Relaxed structures from a DFT study of Mo substituting for Al at the Σ3 (112)[1-10] symmetric tilt grain boundary in L12 Al3Sc

They can include metastable forms and reference structures, such as a clean host or a free molecule. Learned potentials proposed many of the starting structures, and made any amorphous part.

A periodic cell (Al179MoSc60), relaxed in r2SCAN with the first 40 atoms held:
240
Lattice="11.5587 7.0782 0 -11.5587 7.0782 0 0 0 25.6101" pbc="T T T"
Sc 0 2.244 0.125
Sc 0 9.322 0.125
Al -7.167 4.613 0.354
Al -4.392 4.613 0.354
Al 4.392 4.613 0.354
Al 7.167 4.613 0.354
Al -1.486 4.699 0.416
Al 1.485 4.699 0.416
Al -1.486 11.777 0.416
Al 1.485 11.777 0.416
Sc -2.957 2.21 0.86
Sc 2.957 2.21 0.86
Al -5.78 9.195 0.866
Al 5.779 9.195 0.866
Sc -2.957 9.288 0.86
Sc 2.957 9.288 0.86
Al -10.169 7.025 1.826
Al -1.39 7.025 1.826
Al 1.39 7.025 1.826
Al 10.169 7.025 1.826
Al -7.186 6.944 1.862
Al -4.374 6.944 1.862
Al 4.373 6.943 1.862
Al 7.185 6.943 1.862
Al -5.78 4.835 23.697
Sc -2.883 4.805 23.654
Sc 2.883 4.805 23.654
Al 5.779 4.835 23.697
Sc -2.883 11.883 23.654
Sc 2.883 11.883 23.654
Al 0 4.733 23.753
Al 0 11.811 23.753
Al -9.997 7.127 24.718
Al -1.562 7.127 24.718
Al 1.562 7.127 24.718
Al 9.997 7.127 24.718
Al -7.208 7.172 24.718
Al -4.351 7.172 24.718
Al 4.351 7.172 24.718
Al 7.208 7.172 24.718
Al -2.901 4.572 2.748
Al 2.902 4.566 2.749
Al 2.9 11.644 2.746
Sc -5.781 4.557 2.778
Sc -0.001 4.612 2.777
Sc 5.78 4.561 2.791
Al -2.902 11.647 2.751
Sc 0 11.689 2.781
Al -1.426 2.216 3.414
Al 1.423 2.218 3.414
Al -1.424 9.293 3.415
Al 1.427 9.293 3.414
Al -7.224 9.275 3.472
Al -4.337 9.277 3.477
Al 4.339 9.27 3.474
Al 7.223 9.276 3.472
Sc -8.676 6.958 4.356
Al -5.782 6.957 4.355
Sc -2.885 6.968 4.368
Al 0.003 6.974 4.353
Sc 2.89 6.954 4.367
Al 5.785 6.959 4.36
Sc 8.676 6.962 4.362
Al -0.001 14.054 4.356
Al -7.223 4.603 5.232
Al -4.333 4.608 5.231
Al -1.444 4.617 5.226
Al 1.442 4.611 5.225
Al 4.335 4.596 5.242
Al -1.449 11.692 5.237
Al 1.447 11.692 5.228
Al 7.222 4.607 5.261
Sc -0.009 2.245 5.982
Al 2.88 2.246 5.988
Al -2.885 2.25 5.986
Sc -5.781 9.309 6.01
Al -2.884 9.329 6.009
Sc 0.008 9.323 5.976
Al 2.888 9.322 5.992
Sc 5.782 9.306 6
Al -7.233 6.945 6.861
Al 4.347 6.926 6.879
Al 7.237 6.949 6.869
Al -10.118 6.955 6.87
Al -4.33 6.955 6.868
Al -1.429 6.956 6.872
Al 1.448 6.952 6.872
Al 10.113 6.957 6.891
Al -5.779 4.578 7.758
Sc -2.894 4.606 7.771
Al 0.001 4.611 7.754
Sc 2.892 4.595 7.772
Sc -2.875 11.678 7.785
Al 0.009 11.683 7.771
Sc 2.896 11.675 7.772
Al 5.812 4.542 7.916
Al -1.431 2.236 8.482
Al 1.432 2.233 8.47
Al -7.248 9.277 8.466
Al -1.41 9.304 8.469
Al 1.446 9.307 8.474
Al 4.338 9.285 8.471
Al 7.244 9.28 8.476
Al -4.355 9.358 8.528
Sc -5.782 6.94 9.336
Al -8.654 6.945 9.379
Al 2.907 6.938 9.391
Sc 5.79 6.937 9.371
Al -2.906 6.965 9.38
Sc 0.013 6.976 9.408
Sc 0.011 14.06 9.411
Al 8.638 6.881 9.46
Al -1.49 4.706 10.383
Al 1.528 4.707 10.398
Al 1.501 11.777 10.382
Al 4.424 4.622 10.509
Mo 7.172 4.608 10.497
Al -7.191 4.662 10.489
Al -4.353 4.67 10.501
Al -1.589 11.809 10.466
Sc 2.854 2.257 10.839
Sc 2.893 9.348 10.848
Al -5.794 9.386 10.841
Sc -2.875 9.37 10.847
Sc -2.869 2.283 10.853
Al 0.001 2.357 10.941
Al 5.792 9.326 10.897
Al 0.013 9.453 10.936
Al -9.994 7.038 11.916
Al -7.205 7.002 11.913
Al -4.355 7.009 11.907
Al -1.547 7.036 11.908
Al 1.543 7.045 11.916
Al 4.322 7.019 11.908
Al 7.287 6.963 11.877
Al 10.078 7.078 11.913
Sc 0.013 4.844 12.934
Sc 0.035 11.927 12.95
Al 5.801 4.916 13.115
Al -7.199 9.538 13.142
Al -4.392 9.588 13.101
Al -1.469 2.404 13.223
Al 1.482 2.388 13.22
Al -1.448 9.463 13.215
Al 1.501 9.463 13.22
Al 7.168 9.533 13.159
Al 4.397 9.563 13.162
Sc -2.959 4.885 13.647
Al -5.779 4.981 13.65
Sc -2.927 11.955 13.621
Sc 2.961 4.872 13.671
Sc 2.965 11.959 13.677
Al -10.167 7.142 14.63
Al -1.372 7.141 14.616
Al 1.4 7.139 14.629
Al 10.173 7.146 14.626
Al -4.375 7.233 14.647
Al 4.407 7.198 14.631
Al 7.188 7.189 14.633
Al -7.18 7.227 14.668
Al -2.903 2.509 15.537
Al 2.907 2.521 15.543
Sc -5.777 9.622 15.545
Al -2.901 9.609 15.52
Al 2.909 9.591 15.545
Sc 0.001 2.471 15.585
Sc 0.009 9.551 15.582
Sc 5.781 9.595 15.577
Al -1.421 4.87 16.201
Al 1.421 4.869 16.208
Al -1.418 11.95 16.197
Al 1.426 11.945 16.209
Al -7.216 4.888 16.275
Al -4.338 4.889 16.261
Al 4.334 4.875 16.281
Al 7.233 4.884 16.253
Sc -2.886 7.207 17.137
Al 0.003 7.18 17.148
Sc 2.894 7.196 17.148
Al 5.788 7.194 17.144
Al 0 0.103 17.153
Sc -8.674 7.199 17.161
Al -5.78 7.21 17.151
Sc 8.675 7.2 17.152
Al -1.448 2.465 18.023
Al 1.447 2.466 18.026
Al -1.445 9.543 18.018
Al 1.449 9.538 18.023
Al 4.337 9.548 18.027
Al -7.223 9.554 18.022
Al -4.334 9.554 18.018
Al 7.225 9.552 18.027
Sc -5.779 4.849 18.798
Al -2.883 4.835 18.783
Sc -0.003 4.827 18.775
Al 2.883 4.829 18.781
Sc 5.783 4.846 18.798
Al -2.881 11.907 18.779
Sc 0.003 11.904 18.776
Al 2.883 11.91 18.79
Al -10.119 7.195 19.672
Al -7.228 7.211 19.66
Al -4.328 7.213 19.654
Al -1.441 7.197 19.665
Al 1.441 7.192 19.667
Al 4.328 7.207 19.659
Al 7.233 7.208 19.659
Al 10.119 7.195 19.668
Al 0 9.541 20.548
Al -5.778 9.569 20.546
Sc -2.893 2.475 20.566
Al -0.001 2.466 20.552
Sc 2.892 2.474 20.565
Sc 2.894 9.55 20.565
Sc -2.893 9.552 20.563
Al 5.78 9.57 20.552
Al -1.433 4.839 21.28
Al 1.43 4.838 21.281
Al -7.228 4.864 21.275
Al -4.328 4.865 21.272
Al 4.33 4.862 21.273
Al 7.232 4.862 21.271
Al -1.432 11.915 21.28
Al 1.432 11.916 21.282
Sc -5.777 7.212 22.138
Sc 5.781 7.21 22.136
Sc -0.001 0.1 22.208
Al -8.655 7.206 22.189
Al -2.902 7.205 22.185
Sc 0 7.178 22.207
Al 2.904 7.204 22.187
Al 8.656 7.205 22.187
Al -1.493 2.385 23.176
Al 1.493 2.384 23.177
Al -1.494 9.463 23.176
Al 1.495 9.461 23.178
Al -7.202 9.496 23.288
Al -4.359 9.496 23.282
Al 4.359 9.495 23.287
Al 7.198 9.496 23.285

A slab (Al179MoSc60, net moment 0.3 μB), relaxed in r2SCAN with the first 40 atoms held:
240
Lattice="11.5587 7.0782 0 -11.5587 7.0782 0 0 0 37.88" pbc="T T F"
Sc -2.837 4.815 17.928
Sc 2.929 4.818 17.918
Sc -2.837 11.892 17.928
Sc 2.929 11.896 17.918
Al -5.735 4.847 17.97
Al 0.047 4.75 18.023
Al 5.824 4.847 17.97
Al 0.047 11.828 18.023
Al -9.948 7.14 18.99
Al -1.516 7.138 18.99
Al 1.611 7.14 18.99
Al 10.043 7.139 18.99
Al -7.164 7.185 18.992
Al -4.304 7.18 18.992
Al 4.395 7.185 18.992
Al 7.255 7.18 18.992
Sc 0.047 2.251 20.009
Sc 0.047 9.329 20.009
Al -7.126 4.617 20.231
Al -4.346 4.615 20.234
Al 4.433 4.617 20.231
Al 7.213 4.615 20.234
Al -1.445 4.704 20.295
Al 1.534 4.707 20.292
Al -1.445 11.782 20.295
Al 1.534 11.785 20.292
Sc -2.911 2.212 20.728
Sc 2.998 2.212 20.741
Al -5.736 9.197 20.747
Al 5.823 9.198 20.747
Sc -2.911 9.29 20.728
Sc 2.998 9.29 20.741
Al -7.139 6.947 21.748
Al 4.42 6.946 21.748
Al -10.132 7.026 21.709
Al -1.352 7.026 21.714
Al 1.427 7.026 21.709
Al 10.207 7.026 21.714
Al -4.331 6.947 21.751
Al 7.228 6.947 21.751
Al -2.595 7.118 6.497
Al 8.995 7.095 6.463
Al 0.105 0.642 6.603
Al 0.106 7.669 6.605
Al 6.053 6.898 6.664
Al -5.431 7.052 6.677
Al 1.776 2.542 7.124
Al 1.729 9.607 7.134
Al -1.678 2.503 7.176
Al 4.439 9.362 7.248
Al -7.042 9.503 7.246
Al -1.667 9.566 7.187
Al 7.26 9.312 7.276
Al -4.358 9.497 7.272
Sc -0.063 12.044 7.445
Sc -0.034 4.937 7.471
Al -5.781 4.741 7.997
Sc 3.125 4.845 7.958
Sc 3.004 11.866 8.043
Mo 5.823 4.703 8.112
Sc -3 4.787 8.096
Sc -3.039 11.876 8.082
Al -10.017 7.176 8.789
Al 1.567 7.184 8.805
Al -7.184 7.203 8.867
Al -1.403 7.171 8.917
Al 10.102 7.193 8.909
Al 4.498 7.142 8.962
Al 7.233 7.145 9.049
Al -4.214 7.219 9.024
Sc 0.057 2.474 9.664
Al 2.955 2.454 9.694
Al 2.96 9.503 9.706
Sc 0.06 9.563 9.675
Al -2.855 2.432 9.767
Al -2.836 9.52 9.789
Sc -5.724 9.525 9.859
Sc 5.835 9.571 9.854
Al 1.488 4.863 10.434
Al -1.35 4.848 10.476
Al 4.426 4.857 10.531
Al -1.391 11.932 10.488
Al 1.446 11.95 10.463
Al -7.201 4.848 10.578
Al -4.286 4.84 10.614
Al 7.21 4.846 10.58
Al 0.057 0.125 11.37
Sc -8.63 7.208 11.411
Al 0.066 7.202 11.373
Sc 2.932 7.201 11.437
Al -5.738 7.183 11.453
Sc -2.827 7.184 11.47
Al 5.818 7.205 11.473
Sc 8.724 7.191 11.485
Al -1.375 2.484 12.245
Al 1.479 2.487 12.22
Al 1.485 9.569 12.228
Al 4.369 9.55 12.296
Al 7.281 9.547 12.309
Al -7.191 9.56 12.29
Al -4.273 9.557 12.314
Al -1.374 9.552 12.253
Sc 0.058 4.851 13.046
Sc 0.042 11.929 13.046
Sc -5.737 4.838 13.092
Al -2.821 4.821 13.084
Al 2.926 4.833 13.054
Sc 5.822 4.843 13.12
Al -2.836 11.9 13.077
Al 2.916 11.914 13.062
Al -10.073 7.216 13.922
Al -7.194 7.214 13.931
Al -4.279 7.211 13.946
Al -1.384 7.212 13.939
Al 1.489 7.214 13.93
Al 4.364 7.215 13.944
Al 10.174 7.214 13.943
Al 7.281 7.215 13.957
Sc -2.84 2.478 14.846
Al 0.049 2.478 14.789
Sc 2.936 2.486 14.822
Al -5.735 9.568 14.821
Sc -2.84 9.557 14.844
Al 0.047 9.556 14.795
Sc 2.934 9.562 14.837
Al 5.824 9.572 14.822
Al 1.475 4.848 15.547
Al -7.186 4.869 15.546
Al 1.476 11.93 15.545
Al -1.38 4.847 15.554
Al -4.281 4.865 15.553
Al 4.374 4.867 15.553
Al 7.275 4.862 15.562
Al -1.381 11.926 15.555
Sc -5.735 7.217 16.411
Sc 5.824 7.218 16.417
Sc 0.047 0.117 16.475
Al -8.612 7.22 16.452
Al -2.856 7.215 16.463
Sc 0.046 7.194 16.476
Al 2.947 7.218 16.456
Al 8.703 7.215 16.463
Al 1.544 2.397 17.445
Al -1.45 2.395 17.457
Al -1.448 9.473 17.452
Al 1.545 9.473 17.453
Al -7.156 9.506 17.552
Al -4.309 9.503 17.563
Al 4.403 9.507 17.56
Al 7.249 9.504 17.573
Al -2.857 4.577 22.625
Al 2.944 4.574 22.624
Al -2.857 11.655 22.625
Al 2.944 11.652 22.624
Sc -5.739 4.564 22.656
Sc 0.046 4.616 22.652
Sc 5.819 4.564 22.657
Sc 0.046 11.694 22.651
Al -1.382 2.222 23.289
Al 1.465 2.22 23.291
Al -4.29 9.28 23.349
Al -1.382 9.301 23.289
Al 1.465 9.298 23.291
Al 7.268 9.28 23.35
Al -7.175 9.281 23.355
Al 4.384 9.281 23.355
Sc -8.63 6.974 24.237
Al -5.73 6.966 24.233
Al 0.036 6.985 24.223
Sc 2.929 6.974 24.237
Al 5.828 6.966 24.233
Al 0.036 14.063 24.223
Sc -2.843 6.972 24.262
Sc 8.715 6.972 24.262
Al -7.178 4.61 25.111
Al -4.293 4.611 25.101
Al -1.399 4.612 25.089
Al 1.488 4.613 25.101
Al 4.381 4.611 25.111
Al 7.265 4.611 25.101
Al -1.399 11.69 25.089
Al 1.488 11.691 25.101
Al -2.841 2.235 25.895
Al 2.933 2.244 25.914
Sc 0.035 2.25 25.861
Sc -5.723 9.321 25.879
Al -2.841 9.313 25.896
Sc 0.035 9.328 25.861
Al 2.933 9.322 25.915
Sc 5.836 9.32 25.879
Al -10.111 6.968 26.728
Al -7.14 6.963 26.731
Al 1.448 6.968 26.729
Al 4.418 6.963 26.732
Al -4.29 6.96 26.797
Al -1.398 6.963 26.791
Al 7.269 6.96 26.797
Al 10.16 6.963 26.791
Sc -2.844 4.563 27.541
Sc -2.844 11.642 27.541
Al -5.717 4.586 27.65
Al 0.029 4.588 27.639
Sc 2.933 4.628 27.608
Al 5.842 4.586 27.65
Al 0.028 11.666 27.64
Sc 2.933 11.706 27.609
Al 1.449 2.274 28.44
Al -7.139 9.353 28.442
Al 1.449 9.352 28.44
Al 4.42 9.352 28.442
Al -1.379 2.227 28.45
Al -4.306 9.303 28.456
Al -1.379 9.305 28.45
Al 7.253 9.303 28.456
Al -8.625 7.114 28.991
Al 2.934 7.113 28.992
Al -2.844 6.848 29.33
Al 8.715 6.848 29.33
Sc -5.774 6.954 29.366
Sc 0.089 6.953 29.364
Sc 5.785 6.954 29.367
Sc 0.089 14.031 29.363
Al -7.057 4.49 30.185
Al -4.261 4.542 30.177
Al -1.426 4.543 30.18
Al 1.366 4.493 30.178
Al 4.5 4.491 30.185
Al 7.298 4.542 30.177
Al -1.426 11.621 30.18
Al 1.365 11.57 30.178
Sc -2.84 2.108 30.911
Sc 2.938 2.116 30.923
Al 0.013 2.34 30.922
Sc -2.841 9.186 30.911
Sc 2.938 9.194 30.923
Al -5.701 9.418 30.928
Al 0.013 9.418 30.923
Al 5.858 9.417 30.928
Al -8.631 6.219 31.403
Al 2.927 6.22 31.405

A slab (Al179MoSc60, net moment 1.4 μB), relaxed in r2SCAN with the first 40 atoms held:
240
Lattice="11.5587 7.0782 0 -11.5587 7.0782 0 0 0 37.88" pbc="T T F"
Sc -2.837 4.815 17.928
Sc 2.929 4.818 17.918
Sc -2.837 11.892 17.928
Sc 2.929 11.896 17.918
Al -5.735 4.847 17.97
Al 0.047 4.75 18.023
Al 5.824 4.847 17.97
Al 0.047 11.828 18.023
Al -9.948 7.14 18.99
Al -1.516 7.138 18.99
Al 1.611 7.14 18.99
Al 10.043 7.139 18.99
Al -7.164 7.185 18.992
Al -4.304 7.18 18.992
Al 4.395 7.185 18.992
Al 7.255 7.18 18.992
Sc 0.047 2.251 20.009
Sc 0.047 9.329 20.009
Al -7.126 4.617 20.231
Al -4.346 4.615 20.234
Al 4.433 4.617 20.231
Al 7.213 4.615 20.234
Al -1.445 4.704 20.295
Al 1.534 4.707 20.292
Al -1.445 11.782 20.295
Al 1.534 11.785 20.292
Sc -2.911 2.212 20.728
Sc 2.998 2.212 20.741
Al -5.736 9.197 20.747
Al 5.823 9.198 20.747
Sc -2.911 9.29 20.728
Sc 2.998 9.29 20.741
Al -7.139 6.947 21.748
Al 4.42 6.946 21.748
Al -10.132 7.026 21.709
Al -1.352 7.026 21.714
Al 1.427 7.026 21.709
Al 10.207 7.026 21.714
Al -4.331 6.947 21.751
Al 7.228 6.947 21.751
Al -2.577 7.115 6.506
Al 8.692 7.246 6.539
Al -0.062 0.546 6.568
Al 0.095 7.721 6.603
Al -5.52 7.139 6.683
Mo 6.052 7.25 6.95
Al 1.625 2.517 7.146
Al 4.473 9.357 7.123
Al 1.745 9.617 7.146
Al -1.624 2.544 7.238
Al -7.173 9.386 7.225
Al 7.255 9.491 7.172
Al -1.665 9.587 7.197
Al -4.289 9.452 7.281
Sc -0.048 4.989 7.483
Sc -0.011 11.99 7.52
Al 5.806 4.769 7.887
Al -5.75 4.796 8.023
Sc 3.014 4.777 8.022
Sc 3.039 11.883 8.024
Sc -2.972 4.817 8.14
Sc -2.982 11.895 8.113
Al -10.039 7.192 8.766
Al 1.533 7.177 8.798
Al -7.173 7.193 8.937
Al -1.422 7.197 8.931
Al 4.406 7.179 8.886
Al 10.144 7.181 8.919
Al -4.245 7.221 9.034
Al 7.318 7.208 9.064
Al 2.931 2.432 9.71
Sc 0.059 2.49 9.711
Al 2.96 9.529 9.692
Sc 0.056 9.559 9.692
Al -2.842 2.47 9.792
Al -2.847 9.537 9.79
Sc -5.739 9.555 9.814
Sc 5.832 9.553 9.803
Al -1.357 4.868 10.511
Al 1.463 4.862 10.473
Al -1.36 11.929 10.501
Al 1.461 11.949 10.452
Al -7.193 4.843 10.575
Al -4.301 4.847 10.623
Al 4.372 4.827 10.564
Al 7.265 4.818 10.618
Al 0.052 0.124 11.38
Sc -8.641 7.199 11.433
Al 0.068 7.208 11.388
Sc 2.954 7.202 11.392
Al -5.746 7.199 11.451
Sc -2.829 7.192 11.483
Al 5.825 7.203 11.475
Sc 8.72 7.192 11.462
Al 1.481 2.486 12.239
Al 1.496 9.561 12.226
Al -1.388 2.483 12.258
Al -7.188 9.543 12.286
Al -4.288 9.543 12.304
Al -1.375 9.556 12.256
Al 4.378 9.553 12.288
Al 7.274 9.555 12.307
Sc -5.738 4.845 13.095
Al -2.828 4.825 13.094
Sc 0.049 4.846 13.059
Al 2.923 4.836 13.054
Sc 5.822 4.832 13.102
Al -2.829 11.9 13.082
Sc 0.055 11.919 13.052
Al 2.923 11.909 13.068
Al -10.075 7.211 13.931
Al -7.195 7.215 13.937
Al -1.383 7.212 13.948
Al 1.496 7.212 13.921
Al 4.368 7.214 13.928
Al 7.276 7.213 13.945
Al 10.168 7.209 13.941
Al -4.279 7.215 13.953
Al 0.046 2.478 14.802
Sc 2.933 2.484 14.826
Al -5.735 9.57 14.816
Sc -2.841 9.556 14.843
Al 0.05 9.554 14.797
Sc 2.937 9.561 14.833
Al 5.822 9.571 14.816
Sc -2.845 2.48 14.853
Al -7.185 4.87 15.549
Al 1.479 4.85 15.547
Al 4.373 4.87 15.546
Al 1.478 11.927 15.547
Al -1.382 4.848 15.559
Al -4.284 4.867 15.558
Al 7.277 4.864 15.555
Al -1.382 11.924 15.554
Sc -5.735 7.219 16.416
Sc 5.825 7.218 16.41
Sc 0.046 0.115 16.474
Al -8.612 7.219 16.454
Al -2.856 7.216 16.466
Sc 0.049 7.194 16.476
Al 2.949 7.218 16.453
Al 8.702 7.214 16.465
Al 1.542 2.397 17.447
Al 1.545 9.474 17.448
Al -1.449 2.395 17.456
Al -1.449 9.472 17.454
Al -7.159 9.506 17.56
Al -4.308 9.504 17.571
Al 4.404 9.506 17.554
Al 7.248 9.503 17.57
Al -2.857 4.576 22.625
Al 2.944 4.574 22.624
Al -2.857 11.655 22.625
Al 2.944 11.652 22.624
Sc -5.739 4.564 22.657
Sc 0.046 4.616 22.652
Sc 5.819 4.563 22.657
Sc 0.046 11.694 22.652
Al -1.382 2.222 23.289
Al 1.465 2.22 23.291
Al -4.29 9.28 23.35
Al -1.382 9.3 23.289
Al 1.465 9.298 23.291
Al 7.268 9.28 23.35
Al -7.175 9.281 23.356
Al 4.384 9.28 23.355
Sc -8.63 6.974 24.236
Al -5.73 6.966 24.233
Al 0.036 6.984 24.223
Sc 2.929 6.974 24.237
Al 5.828 6.966 24.233
Al 0.036 14.062 24.223
Sc -2.843 6.971 24.261
Sc 8.715 6.971 24.262
Al -7.177 4.61 25.111
Al -4.293 4.611 25.101
Al -1.399 4.611 25.089
Al 1.488 4.612 25.1
Al 4.382 4.61 25.11
Al 7.265 4.611 25.101
Al -1.399 11.689 25.089
Al 1.488 11.69 25.101
Al -2.841 2.235 25.895
Sc 0.035 2.249 25.861
Al 2.933 2.243 25.914
Sc -5.722 9.32 25.879
Al -2.841 9.313 25.895
Sc 0.035 9.327 25.861
Al 2.933 9.322 25.915
Sc 5.836 9.319 25.879
Al -10.111 6.968 26.728
Al -7.139 6.962 26.731
Al 1.449 6.968 26.729
Al 4.418 6.963 26.732
Al -4.289 6.959 26.797
Al -1.398 6.962 26.791
Al 7.269 6.959 26.798
Al 10.16 6.962 26.791
Sc -2.843 4.563 27.541
Sc -2.844 11.641 27.541
Al -5.716 4.586 27.649
Al 0.029 4.587 27.64
Sc 2.933 4.627 27.606
Al 0.028 11.665 27.639
Sc 2.933 11.706 27.61
Al 5.842 4.586 27.65
Al -1.379 2.226 28.45
Al 1.448 2.274 28.44
Al -7.138 9.353 28.442
Al 1.449 9.351 28.44
Al 4.42 9.351 28.442
Al -4.306 9.303 28.455
Al -1.379 9.305 28.451
Al 7.253 9.303 28.456
Al -8.625 7.116 28.988
Al 2.934 7.11 28.995
Al -2.844 6.848 29.329
Al 8.715 6.848 29.33
Sc -5.774 6.954 29.366
Sc 0.089 6.952 29.364
Sc 5.785 6.954 29.367
Sc 0.09 14.03 29.363
Al -7.054 4.488 30.185
Al -4.259 4.541 30.177
Al -1.424 4.542 30.179
Al 1.37 4.494 30.178
Al 4.497 4.493 30.186
Al 7.296 4.542 30.177
Al -1.427 11.62 30.18
Al 1.362 11.568 30.177
Sc -2.838 2.107 30.911
Sc 2.938 2.113 30.923
Al 0.015 2.34 30.921
Sc -2.842 9.185 30.911
Sc 2.938 9.197 30.924
Al -5.702 9.418 30.927
Al 0.011 9.417 30.924
Al 5.86 9.416 30.93
Al -8.631 6.215 31.398
Al 2.926 6.223 31.41
